DFT results

an isolated pair of neutral Fe and Y atoms (lowest electronic state found, relative to the separate atoms) was studied in scalar-relativistic PBE0 (remark: not checked against measurements), where its interatomic potential at 1.2 Å equals 33.81 eV, its interatomic potential at 1.3 Å equals 19.13 eV, its interatomic potential at 1.4 Å equals 10.31 eV, its interatomic potential at 1.5 Å equals 5.244 eV, its interatomic potential at 1.6 Å equals 2.534 eV and its interatomic potential at 1.8 Å equals -0.119 eV. An In atom (neighbours O at 2.09, 2.10, 2.19 and 2.19 Å; H at 1.79 Å; nearest metal In at 3.25 Å; 1.79 Å from the defect) at an O vacancy holding one H (charge -1; as H on metal; the missing O was bonded to 3 In; nearest metals In at 1.7 Å, In at 1.9 Å, In at 2.4 Å, Ga at 3.4 Å and In at 3.4 Å) in amorphous InGaO_x (In/Ga = 1/1) was studied in LAK on r2SCAN geometries (remark: such values missed their lab check, which had only other elements; a learned potential made the glass; metals trap two of the electrons, and in HSE06 such forms are almost never as stable as charge +1), where its nuclear quadrupole interaction constant C_Q(¹¹⁵In) equals -267 MHz and its EFG asymmetry parameter η equals 0.45.